Relaxed structures from a DFT study of randomly placed Ru atoms on Zr sites in ZrN (Fm-3m); 2.9 per 100 lattice sites, or 6% of the Zr sites

They can include metastable forms, forms that only their symmetry keeps from distorting, and reference structures, such as a clean host or a free molecule. Many lattices were held, and may come from another functional. Learned potentials proposed many of the starting structures, and made any amorphous part.

A periodic cell (104 N, 6 Ru and 98 Zr atoms), relaxed in PBEsol with the lattice free:
208
Lattice="6.8171 -9.0834 6.8109 -11.3375 -6.7947 -0.0006 4.5448 -6.812 -11.3507" pbc="T T T"
N -4.517 -15.845 -9.074
Ru -4.571 -13.598 -9.128
N -2.312 -13.625 -9.077
Zr 0.043 -13.617 -9.08
N -4.53 -11.343 -9.094
Zr -2.266 -11.348 -9.077
N 0.002 -11.346 -9.075
Zr 2.273 -11.337 -9.072
N -2.282 -9.071 -9.068
Zr 0.006 -9.072 -9.074
N 2.288 -9.059 -9.074
Zr 4.566 -9.062 -9.058
Zr 2.199 -6.797 -9.071
N 4.534 -6.806 -9.094
Zr -0.015 -15.857 -6.854
N -4.515 -13.625 -6.852
Zr 2.271 -9.069 -6.859
N -0.06 -18.218 -6.802
Ru -2.25 -18.081 -6.807
Zr -4.507 -15.893 -6.811
N -2.252 -15.856 -6.81
N 2.264 -15.908 -6.797
Zr -2.274 -13.559 -6.812
N 0.002 -13.646 -6.805
Zr 2.287 -13.621 -6.793
N 4.571 -13.609 -6.817
Zr 6.813 -13.589 -6.805
Zr 0.02 -11.399 -6.807
N -6.801 -11.344 -6.814
Zr -4.53 -11.344 -6.823
N -2.252 -11.33 -6.816
N 2.275 -11.334 -6.793
Zr 4.508 -11.339 -6.803
N 6.834 -11.34 -6.815
N -4.523 -9.063 -6.828
Zr -2.253 -9.077 -6.819
N 0.016 -9.051 -6.8
N 4.55 -9.077 -6.811
Ru 0.012 -6.81 -6.781
N 2.261 -6.822 -6.794
Zr 4.61 -6.815 -6.811
Zr 2.269 -4.559 -6.833
Zr -0.006 -18.173 -4.563
N -2.25 -18.15 -4.565
Zr -2.245 -15.901 -4.565
Zr 6.838 -15.88 -4.613
Zr 9.117 -13.606 -4.562
Zr -6.8 -11.355 -4.557
Zr 6.831 -11.346 -4.551
N -6.795 -9.068 -4.555
Zr -4.524 -9.058 -4.563
Zr 4.55 -9.077 -4.556
N -4.519 -6.803 -4.555
Zr -2.239 -6.811 -4.55
N 0.016 -6.817 -4.552
Zr 0.016 -4.554 -4.552
N 0.026 -20.419 -4.516
Zr 2.27 -20.429 -4.534
N 2.253 -18.174 -4.541
Zr 4.546 -18.159 -4.516
N 6.825 -18.152 -4.532
N -4.508 -15.879 -4.546
N 0 -15.905 -4.544
Zr 2.256 -15.903 -4.543
N 4.547 -15.887 -4.525
N 9.111 -15.87 -4.541
Zr -4.514 -13.625 -4.487
N -2.256 -13.635 -4.543
Zr 0.009 -13.624 -4.522
N 2.28 -13.614 -4.52
Zr 4.554 -13.62 -4.524
N 6.842 -13.616 -4.543
N -4.527 -11.344 -4.541
Zr -2.249 -11.343 -4.545
N 0.025 -11.337 -4.525
Zr 2.286 -11.331 -4.524
N 4.554 -11.345 -4.535
N -2.241 -9.071 -4.546
Zr 0.019 -9.071 -4.547
N 2.28 -9.076 -4.535
Zr 2.266 -6.831 -4.535
N 4.533 -6.82 -4.539
N 2.271 -4.572 -4.542
N 0.006 -18.166 -2.298
Zr 2.262 -18.083 -2.274
Zr -4.511 -15.89 -2.285
N -2.19 -15.892 -2.286
Ru 0.083 -15.919 -2.314
N 2.308 -15.888 -2.269
Zr 4.649 -15.885 -2.255
Zr 2.269 -13.699 -2.269
N -4.523 -13.626 -2.269
Zr -2.242 -13.624 -2.275
N 0.016 -13.65 -2.265
N 4.534 -13.622 -2.261
Zr 6.826 -13.611 -2.269
N 9.116 -13.619 -2.295
N 2.284 -11.354 -2.27
N -6.8 -11.349 -2.283
Zr -4.519 -11.344 -2.263
N -2.225 -11.341 -2.268
Zr 0.039 -11.276 -2.264
Zr 4.552 -11.345 -2.263
N 6.829 -11.347 -2.28
Zr -6.792 -9.072 -2.265
N -4.531 -9.071 -2.265
Zr -2.307 -9.07 -2.287
N 0.01 -9.062 -2.281
Ru 2.219 -9.101 -2.31
N 4.5 -9.085 -2.276
N -9.066 -9.043 -2.268
N 2.275 -6.853 -2.284
N -6.818 -6.794 -2.254
Zr -4.529 -6.801 -2.272
N -2.242 -6.809 -2.286
Zr 4.534 -6.827 -2.258
N 0.001 -4.566 -2.287
Zr -2.271 -4.532 -2.279
Zr 2.267 -4.5 -2.263
Zr 0.008 -2.317 -2.264
Zr 0.038 -20.485 -2.213
Zr -2.246 -18.157 -2.226
N 6.831 -15.884 -2.246
Zr 0.023 -6.815 -2.213
Zr -4.524 -13.625 -0.051
N -2.249 -18.157 -0.003
Zr 0.028 -18.154 -0.022
N -4.518 -15.873 -0.003
Zr -2.236 -15.874 0.008
N 0.017 -15.88 -0.047
Zr 2.221 -15.887 -0.007
N 4.572 -15.894 0
N -2.254 -13.613 0.002
Zr 0.021 -13.603 -0.015
N 2.292 -13.618 -0.017
Zr 4.561 -13.635 -0.006
N 6.823 -13.648 -0.002
N -4.537 -11.354 0.024
N 4.551 -11.359 -0.006
Zr -6.804 -11.335 -0.036
Zr -2.253 -11.35 0.003
N 0.021 -11.347 -0.016
Zr 2.286 -11.341 -0.015
Zr 6.816 -11.301 -0.017
Zr -9.07 -9.058 0.017
N -6.805 -9.068 0.026
Zr -4.538 -9.074 0.032
N -2.246 -9.076 -0.001
Zr 0.032 -9.095 -0.012
N 2.286 -9.074 -0.038
Zr 4.543 -9.081 0.001
N -9.075 -6.792 -0.002
Zr -6.821 -6.792 0.004
N -4.544 -6.802 0.004
Zr -2.265 -6.806 -0.012
N 0.011 -6.811 -0.003
Zr 2.288 -6.806 -0.006
N 4.55 -6.81 0.014
N -6.83 -4.533 0.001
Zr -4.546 -4.535 0.013
N -2.264 -4.531 0.004
Zr 0.019 -4.518 -0.009
N 2.284 -4.534 0.02
Zr -2.266 -2.249 0.02
N 0.007 -2.236 0.013
Zr 0.011 -6.802 2.246
Zr -2.254 -18.158 2.254
Zr -4.527 -15.868 2.288
N -2.253 -15.876 2.268
Zr 0.012 -15.88 2.318
N -4.522 -13.614 2.332
Zr -2.266 -13.603 2.28
N 0.002 -13.617 2.274
Zr 2.282 -13.628 2.252
N 4.562 -13.622 2.257
Zr -4.552 -11.361 2.297
N -2.279 -11.352 2.285
N 6.814 -11.359 2.262
N -6.804 -11.327 2.303
Zr 0.011 -11.344 2.25
N 2.286 -11.335 2.262
Zr 4.556 -11.345 2.254
Zr -6.812 -9.076 2.293
N -4.553 -9.083 2.284
Zr -2.276 -9.096 2.292
N 0.011 -9.072 2.264
Zr 2.293 -9.052 2.324
N 4.553 -9.062 2.277
N -2.262 -6.815 2.267
N 2.292 -6.806 2.278
Zr 4.56 -6.79 2.29
Zr 2.287 -4.585 2.284
N 0.017 -4.52 2.273
Zr -2.272 -15.869 4.486
Zr 0.054 -13.615 4.55
N 2.283 -13.615 4.543
Zr -2.259 -11.367 4.547
N -0.019 -11.352 4.538
Zr 2.272 -11.343 4.544
N 4.552 -11.325 4.542
Zr 0.012 -9.074 4.547
N 2.293 -9.055 4.53
Zr 4.568 -9.083 4.534
N 4.639 -6.696 4.543
N -4.521 -15.859 4.551
Ru -4.483 -13.603 4.616
N -2.25 -13.623 4.555
Zr -4.512 -15.863 6.791

A periodic cell (104 N, 6 Ru and 98 Zr atoms), relaxed in PBEsol with the lattice free:
208
Lattice="-11.3407 0.0046 -6.7994 -4.5566 9.0995 9.0938 4.5547 9.1072 -9.1025" pbc="T T T"
N -6.804 9.097 -13.642
Zr -4.512 9.081 -13.639
N -6.789 6.819 -11.368
N -4.52 9.096 -11.36
Zr -2.246 9.103 -11.366
N -6.812 11.38 -11.35
Zr -4.526 11.373 -11.364
Zr -4.525 6.836 -11.316
Zr -9.055 6.892 -11.337
Zr -6.806 9.086 -11.339
N 0.018 9.101 -11.311
N -9.054 11.636 -9.193
Zr -9.061 4.47 -9.127
N -6.807 4.546 -9.102
N -9.058 6.683 -9.102
Zr -6.832 6.844 -9.093
N -4.515 6.848 -9.089
Zr -2.22 6.84 -9.101
N -6.708 9.056 -9.126
Zr -4.522 9.121 -9.089
N -2.182 9.106 -9.094
N 2.31 9.101 -9.137
Zr -6.863 11.363 -9.056
N -4.534 11.376 -9.092
Zr -2.219 11.372 -9.084
Zr -9.077 13.701 -9.06
N -6.816 13.658 -9.094
Ru 0.068 9.138 -9.039
Ru -9.259 9.752 -8.735
Zr 2.252 9.099 -6.911
Zr -6.908 9.177 -6.879
Ru -9.076 16.046 -6.9
Zr -9.072 2.336 -6.75
N -6.809 2.258 -6.814
Zr -6.802 4.539 -6.821
N -9.066 4.552 -6.838
N -4.526 4.566 -6.808
Zr -2.249 4.566 -6.819
Zr -9.075 6.777 -6.832
Zr -4.527 6.842 -6.836
N -2.249 6.841 -6.826
Zr 0.025 6.848 -6.82
N 2.29 6.829 -6.838
N -6.806 6.85 -6.824
N -9.072 8.953 -6.802
Zr -11.307 9.138 -6.842
N -4.55 9.112 -6.829
Zr -2.221 9.117 -6.824
N 0.017 9.111 -6.796
N -6.758 11.431 -6.846
Zr -4.476 11.377 -6.814
N -2.23 11.381 -6.818
Zr 0.006 11.373 -6.823
N 2.268 11.367 -6.85
Zr -11.279 13.629 -6.766
Zr -6.851 13.637 -6.825
Zr -2.232 13.643 -6.813
N -4.532 13.656 -6.814
N -9.077 13.906 -6.847
N -11.328 15.927 -6.83
N -6.836 15.928 -6.817
Ru -9.309 10.951 -6.39
N 2.3 9.072 -4.683
Zr 0.027 4.55 -4.553
Zr -6.807 6.837 -4.556
N -4.537 6.842 -4.559
N 0.024 6.822 -4.552
Zr -2.251 6.852 -4.551
N -6.825 9.1 -4.558
Zr 2.262 11.335 -4.573
Zr -6.846 11.373 -4.602
N -4.55 11.383 -4.552
N 0.019 11.404 -4.554
Zr -9.068 13.65 -4.604
N -6.815 13.646 -4.555
Zr -4.588 13.654 -4.564
Zr -11.339 15.927 -4.56
N -9.074 15.93 -4.6
N -4.537 15.926 -4.55
Zr -11.353 2.262 -4.544
N -9.065 2.258 -4.531
Zr -6.783 2.272 -4.532
N -4.533 2.27 -4.528
N -11.358 4.541 -4.525
Zr -9.082 4.544 -4.529
N -2.247 4.55 -4.547
N -6.805 4.56 -4.539
Zr -4.529 4.569 -4.532
Zr -11.355 6.825 -4.522
N -9.072 6.831 -4.535
N -11.363 9.089 -4.522
Zr -9.094 9.099 -4.495
Zr -4.543 9.11 -4.549
N -2.228 9.124 -4.548
Zr -11.332 11.37 -4.532
Zr -2.238 11.389 -4.549
N -11.338 13.642 -4.541
N -2.234 13.657 -4.545
Ru 0.029 13.661 -4.541
Zr -6.814 15.926 -4.55
Zr 0.077 9.06 -4.443
N -9.079 11.403 -4.367
Zr 0.011 2.246 -2.286
N -6.8 2.265 -2.255
Zr -4.533 2.257 -2.256
N -2.26 2.271 -2.278
N -9.083 4.542 -2.253
Zr -6.815 4.545 -2.251
N -4.54 4.542 -2.268
Zr -2.264 4.548 -2.276
N 0.018 4.539 -2.289
Zr -9.093 6.813 -2.254
N -6.812 6.827 -2.277
Zr -4.539 6.83 -2.278
N -2.252 6.834 -2.27
Zr 0.052 6.833 -2.29
N -9.087 9.108 -2.253
Zr -6.806 9.101 -2.255
N -4.546 9.108 -2.279
Zr -2.298 9.116 -2.273
N -0.056 9.081 -2.275
N -11.389 11.371 -2.262
N -6.82 11.376 -2.286
Zr -4.544 11.396 -2.279
N -2.239 11.388 -2.276
Zr 0.044 11.412 -2.288
Zr -11.35 13.645 -2.284
N -9.085 13.656 -2.283
Zr -6.816 13.662 -2.273
N -4.535 13.663 -2.281
Zr -2.26 13.672 -2.274
N 0.011 13.677 -2.298
N -6.808 15.939 -2.279
Zr -4.525 15.928 -2.282
N -2.247 15.93 -2.28
Zr 0.006 15.947 -2.279
Zr -11.317 4.547 -2.249
N -11.384 6.82 -2.246
Zr -11.37 9.103 -2.236
Ru -13.638 11.377 -2.213
Zr -9.049 11.387 -2.216
N -0.001 2.247 -0.017
N -4.533 2.269 0.012
Zr -2.285 2.272 -0.014
N -6.8 4.533 0.022
N -2.275 4.531 -0.006
Zr 0.002 4.533 -0.02
Zr -9.091 4.554 0.03
Zr -4.533 4.601 -0.046
N -13.634 6.845 -0.022
Zr -11.37 6.846 0.025
N -9.094 6.821 0.021
Zr -6.806 6.816 0.013
N -4.544 6.832 0.008
Zr -2.274 6.809 0.016
N 0.004 6.841 -0.009
Zr -13.623 9.092 0.018
N -11.367 9.102 0.031
Zr -9.096 9.086 0.028
N -6.818 9.109 0.016
Zr -4.541 9.107 0.001
N -2.243 9.114 0.004
N -13.618 11.335 0.025
Zr -11.363 11.361 0.01
N -9.091 11.372 0.013
Zr -6.806 11.395 0.018
N -4.537 11.371 0.005
Zr -2.289 11.399 -0.033
N -0.058 11.429 -0.026
Zr -4.537 13.609 0.007
Zr -9.086 13.662 0.012
N -6.806 13.671 0.005
N -2.244 13.668 -0.011
Zr -2.327 15.928 -0.024
N -4.533 15.978 -0.003
N -4.538 4.538 2.289
Zr -2.284 4.544 2.261
Zr -9.039 6.817 2.293
N -6.809 6.814 2.29
Zr -4.555 6.822 2.297
N -2.289 6.82 2.285
Zr -15.815 9.083 2.285
Zr -11.396 9.08 2.29
N -9.106 9.099 2.291
Zr -6.803 9.104 2.29
N -4.539 9.101 2.284
Zr -2.28 9.105 2.291
N -13.625 9.181 2.284
Zr -9.077 11.389 2.281
N -6.799 11.387 2.295
Zr -4.529 11.376 2.283
N -2.263 11.369 2.317
Zr -2.27 13.649 2.255
N -4.539 13.664 2.27
N -2.299 4.555 4.529
Zr -2.292 6.762 4.492
Zr -9.091 9.086 4.521
Zr -4.522 9.166 4.548
N -4.534 11.386 4.544
N -2.27 13.607 4.523
Zr -6.817 6.808 4.553
N -4.541 6.813 4.565
N -11.355 9.092 4.558
N -6.802 9.094 4.552
N -2.282 9.1 4.552
Zr -6.873 11.369 4.555
Zr -6.814 9.091 6.818
N -4.542 9.084 6.82

A periodic cell (104 N, 6 Ru and 98 Zr atoms), relaxed in PBEsol with the lattice free:
208
Lattice="0.0125 -9.0647 9.0841 -4.5458 9.095 9.108 -13.6238 -2.2602 -2.2838" pbc="T T T"
Zr -13.61 -4.534 -0.002
N -13.602 -2.256 -0.01
Zr -11.36 -2.248 -0.009
N -9.085 -2.234 -0.018
Zr -4.587 0.013 0.037
Zr -6.812 -2.252 0.061
Ru -7.185 0.337 1.841
N -9.162 -4.504 2.229
N -13.641 -4.53 2.267
Zr -11.395 -4.526 2.27
N -6.778 -2.59 2.326
Zr -13.625 -2.262 2.269
Zr -4.6 -2.276 2.276
N -2.283 -2.285 2.287
N -11.319 -2.247 2.267
Zr -8.981 -2.227 2.259
N -13.625 0.015 2.265
Zr -11.386 0.027 2.256
N -9.194 0.02 2.278
N -4.447 -0.047 2.314
Zr -2.221 -0.005 2.271
Zr -4.605 2.227 2.267
Zr -9.064 2.264 2.264
N -2.298 2.261 2.285
Ru -6.556 -4.739 2.67
N -13.596 -6.795 4.538
Zr -11.319 -6.784 4.536
N -9.075 -6.784 4.502
Zr -6.885 -6.764 4.538
Zr -4.54 -4.554 4.548
N -2.288 -4.571 4.545
Zr -13.622 -4.532 4.538
N -11.322 -4.521 4.547
Zr -9.045 -4.53 4.46
N -13.619 -2.251 4.542
Zr -11.339 -2.263 4.548
Zr -6.806 -2.271 4.523
N -4.532 -2.285 4.544
Zr -2.259 -2.217 4.548
Zr -13.624 0.028 4.542
N -11.329 0.015 4.539
Zr -9.015 0.002 4.498
Zr -4.579 -0.009 4.528
Zr -15.898 2.284 4.536
N -13.631 2.295 4.55
Zr -11.349 2.291 4.51
N -9.086 2.291 4.511
Zr -6.813 2.255 4.511
N -4.543 2.265 4.544
Zr -2.269 2.26 4.535
N -15.901 4.56 4.549
Zr -0.003 -4.543 4.551
N -9.065 -2.265 4.553
N -2.287 0.009 4.552
N -2.283 4.537 4.552
N -6.828 -4.534 4.714
N -6.783 -0.024 4.666
Ru -9.033 -6.828 6.734
Zr -11.357 4.574 6.75
Zr -13.603 -11.32 6.8
N -9.068 -9.063 6.815
N -13.607 -9.049 6.791
Zr -11.328 -9.043 6.787
Zr -13.664 -6.789 6.799
N -11.303 -6.785 6.8
N -6.8 -6.797 6.81
Zr -4.465 -6.792 6.803
N -2.26 -6.806 6.781
Zr -0.012 -6.793 6.807
N -9.079 -4.61 6.836
N -13.583 -4.525 6.813
Zr -11.293 -4.534 6.827
N -4.564 -4.539 6.814
Zr -2.249 -4.534 6.815
N -11.315 -2.278 6.831
N -6.828 -2.294 6.843
Zr -4.549 -2.272 6.833
N -2.271 -2.262 6.809
Zr -13.588 -2.249 6.82
Zr -9.074 -2.243 6.815
Zr -15.886 0.025 6.809
N -13.622 0.031 6.818
Zr -11.35 -0.005 6.82
N -9.079 -0.01 6.823
N -4.535 0.002 6.829
Zr -2.265 0.005 6.832
N -15.889 2.292 6.816
Zr -13.603 2.305 6.833
N -11.347 2.292 6.807
Zr -9.091 2.266 6.824
N -6.821 2.277 6.814
Zr -4.553 2.27 6.824
N -2.276 2.275 6.814
N -4.535 4.549 6.833
Zr -15.895 4.571 6.813
N -13.624 4.56 6.822
N -9.09 4.553 6.809
Zr -6.81 4.573 6.819
Zr -13.621 6.786 6.821
Zr -6.88 -4.542 6.897
Zr -6.808 -0.019 6.898
Zr -9.09 6.836 6.882
N -6.793 -9.056 8.935
N -9.076 -6.689 8.949
Ru -9.09 -4.477 9.033
N -11.371 4.583 8.98
Zr -9.057 -9.064 9.068
N -2.271 -9.063 9.081
Zr -13.599 -9.034 9.06
N -11.308 -9.03 9.068
N -13.59 -6.77 9.067
Zr -11.304 -6.759 9.053
Zr -6.836 -6.79 9.098
N -4.558 -6.79 9.069
Zr -2.266 -6.805 9.144
N -15.884 -4.503 9.09
Zr -13.66 -4.516 9.08
N -11.321 -4.513 9.078
N -6.833 -4.536 9.099
Zr -4.488 -4.535 9.093
N -2.266 -4.536 9.086
N -13.588 -2.253 9.091
Zr -11.29 -2.269 9.095
Zr -6.85 -2.253 9.133
N -4.562 -2.262 9.111
Zr -2.268 -2.25 9.087
Zr -15.897 -2.226 9.083
N -15.89 0.031 9.095
Zr -13.608 0.024 9.097
N -11.335 0.013 9.102
N -6.828 0.015 9.149
Zr -4.559 0.021 9.116
N -2.268 0.022 9.097
Zr -9.078 0.054 9.134
Zr -15.909 2.297 9.109
N -13.627 2.316 9.082
Zr -11.347 2.314 9.101
N -9.075 2.285 9.119
Zr -6.816 2.285 9.076
N -4.54 2.29 9.112
Zr -9.127 4.546 9.121
Zr -4.548 4.549 9.102
N -15.878 4.575 9.096
Zr -13.585 4.587 9.128
N -6.823 4.552 9.121
N -9.092 6.826 9.122
Zr -6.82 6.832 9.115
N -4.545 6.82 9.106
N -9.073 -2.276 9.202
Zr -13.606 -6.77 11.343
N -11.306 -6.754 11.32
N -13.587 -4.504 11.334
Zr -11.309 -4.476 11.339
N -9.082 -4.431 11.274
Zr -6.862 -4.441 11.332
Zr -13.661 -2.24 11.348
N -11.304 -2.239 11.349
Zr -13.598 2.331 11.299
N -8.982 4.576 11.343
N -6.816 -6.654 11.365
Zr -15.877 -4.508 11.369
N -4.562 -4.529 11.357
Zr -2.257 -4.524 11.36
N -15.907 -2.228 11.36
Ru -9.059 -2.188 11.42
N -6.821 -2.224 11.396
Zr -4.481 -2.243 11.374
Zr -15.834 0.04 11.377
Zr -11.336 -0.02 11.382
Zr -6.821 0.013 11.385
N -4.553 0.024 11.382
N -13.593 0.05 11.368
N -9.078 0.053 11.381
N -15.875 2.306 11.381
N -11.34 2.255 11.395
N -6.832 2.284 11.405
Zr -4.542 2.292 11.396
Zr -9.109 2.374 11.381
Zr -6.765 4.544 11.413
N -4.542 4.554 11.373
Zr -13.602 -4.501 13.603
N -11.325 -4.504 13.58
Zr -9.069 -4.486 13.634
N -6.821 -4.526 13.61
Zr -4.559 -4.517 13.631
Zr -6.823 -2.287 13.638
Zr -15.886 -2.22 13.639
N -13.606 -2.228 13.633
Zr -11.327 -2.245 13.609
N -4.552 -2.235 13.635
N -15.899 0.045 13.633
Zr -13.618 0.042 13.635
Zr -9.053 0.039 13.631
N -6.808 0.037 13.649
Zr -4.551 0.042 13.648
N -11.324 0.056 13.643
N -9.087 2.282 13.644
Ru -6.861 2.273 13.64
N -9.069 -2.225 13.654
N -4.584 2.296 13.651
N -15.874 -2.216 15.909
N -11.344 -2.221 15.912
N -6.819 -2.23 15.906
Zr -4.546 -2.237 15.908
Zr -11.369 0.038 15.879
N -9.088 0.039 15.913
Zr -6.806 0.023 15.909
N -4.532 0.032 15.92
